Computed values

Crystal & Space group & System & Functional & Electronic density of states near the Fermi level (within about 0.4 eV) [states/eV per atom] \\
\hline
tantalum niobium indium selenide (TaNbIn$_{2}$Se$_{4}$) & P$\bar{6}$m2, no. 187 & under 3 GPa & PBE & 0.346 \\